Calculated properties

hexagonal close-packed Ti, -1% [0001] uniaxial strain
functional: GFN1-xTB (tight binding)
energy relative to the unstrained cell: 0.644 meV/atom
uniaxial stress, positive in tension: -1.737 GPa

TiMnRhGe (F-43m), +1.6% biaxial strain in the (001) plane, other dimensions held
functional: LAK
energy relative to the unstrained cell: 9.874 meV/atom
mean in-plane stress, positive in tension: 7.300 GPa

CaHMgP (#166), +2% (11-20) biaxial strain, out-of-plane dimension fixed
functional: DFT (r2SCAN)
energy relative to the unstrained cell: 5.602 meV/atom
mean in-plane stress, positive in tension: 2.320 GPa

BHg2LiSe4 (#82), +3% (001) biaxial strain
functional: PET-MAD-S 1.6 (machine-learned potential)
energy relative to the unstrained cell: 8.590 meV/atom
mean in-plane stress, positive in tension: 1.890 GPa

GeO6SiSn (#149), -1.5% (0001) biaxial strain
functional: DFT (r2SCAN)
energy relative to the unstrained cell: 7.367 meV/atom
mean in-plane stress, positive in tension: -8.349 GPa

CdSiN2 (I-42d), +1.2% biaxial strain in the (001) plane
functional: optB88-vdW
energy relative to the unstrained cell: 2.214 meV/atom
mean in-plane stress, positive in tension: 2.389 GPa

Cd3MgS3Se (#156), -2.4% (0001) biaxial strain
functional: PET-MAD-S 1.6 (machine-learned potential)
energy relative to the unstrained cell: 8.298 meV/atom
mean in-plane stress, positive in tension: -2.187 GPa

Ba2CaO6W (#12), +2% [001] uniaxial strain
functional: DFT (r2SCAN)
energy relative to the unstrained cell: 2.997 meV/atom
uniaxial stress, positive in tension: 3.214 GPa